First-principles data

Calculations on body-centered cubic elemental lithium (started as I-43d) with PBEsol yield a crystallographic density D$_x$ of 0.567 g/cm^3, a mean nearest-neighbour distance of 2.978 Å, an a-axis length of 3.439 Å and a closest interatomic contact involving lithium of 2.978 Å. In the lab, Li (Im-3m) shows a density of 0.53 g/cm³ (bcc, 293 K) and a = 3.509 Å (bcc, 293 K).

Calculations on tantalum dioxide bromide (space group P4/mmm) with r2SCAN yield a crystallographic density D$_x$ of 6.186 g/cm^3, a mean nearest-neighbour distance of 2.107 Å, an a-axis length of 3.860 Å, a lattice constant c of 5.275 Å and an average Br-site bond length (2 nearest neighbors) of 2.637 Å.